DFT results

r2SCAN+rVV10 gives Im-3m W (100) covered by Pm-3n Nb3Pt (100) a work of separation of 5.60 J m-2, a minimum atom–atom distance between film and substrate of 2.70 angstrom and a work function difference (Nb3Pt minus W) of -0.647 eV.

r2SCAN+rVV10 predicts that Fm-3m Pt(111) on P-1 In4Sn3O12(001) (remark: this method failed a lab check: work of separation) has a work of separation of 1.48 J m-2.

r2SCAN+rVV10 gives R-3c RhF3 (01-12) covered by Pnna SnWO4 (010) a work of separation of 1.53 J m-2 and a minimum atom–atom distance between film and substrate of 2.16 angstrom.

DFT (r2SCAN) gives In2AsP (001) covered by In a specific interface energy γ_i of 0.371 J m-2.

r2SCAN+rVV10 gives monolayer ZrSe3 on NbSe2 an unrelaxed W_sep of 0.289 J m-2, a height of the monolayer above the substrate surface of 3.44 angstrom, a work function Φ of the contact of 5.75 eV and a vacuum-level shift ΔE_vac upon sheet adsorption of -0.226 eV.

r2SCAN+rVV10 with HSE06 band edges gives the P63/mmc Nb2AlC (0001)/Pnma BeAl2O4 (100) interface (remark: this method failed a lab check: a barrier's change between two metals on one substrate) a Schottky barrier Φ_n of 4.40 eV and a Schottky barrier Φ_p of 4.01 eV.

r2SCAN+rVV10 predicts that P63/mmc MoTe2 (0001) covered by R-3m KSmS2 (10-14), fit 2 has a work of separation of 0.328 J m-2, a minimum atom–atom distance between film and substrate of 3.65 angstrom and an interfacial dipole of -0.197 eV.

r2SCAN+rVV10 predicts that the 1T-TaSe2/monolayer PdS2 junction has an unrelaxed W_sep of 0.281 J m-2, a height of the monolayer above the substrate surface of 3.17 angstrom and a work function Φ of the contact of 4.83 eV.

r2SCAN+rVV10 predicts that P63mc BeO (10-10) covered by Fm-3m GdSb (100) has a minimum atom–atom distance between film and substrate of 2.43 angstrom and an interfacial dipole of 0.512 eV.

r2SCAN+rVV10 predicts that I4/mcm AgAuF4 (100) covered by I4/mmm TiAl3 (001) (remark: this method failed a lab check: work of separation) has a work of separation of 4.86 J m-2.

r2SCAN+rVV10 with HSE06 band edges predicts that Pnma NdScO3(100) on Fd-3m Ge(110) (remark: 4f levels left out) has a band offset VBM(NdScO3) − VBM(Ge) of -3.84 eV and a band offset CBM(NdScO3) − CBM(Ge) of 1.60 eV.

r2SCAN+rVV10 predicts that I-42d ZnGeP2 (110) covered by I-42d CuGaS2 (110) has a work of separation of 1.69 J m-2, a minimum atom–atom distance between film and substrate of 2.23 angstrom and an interfacial dipole of 0.00885 eV.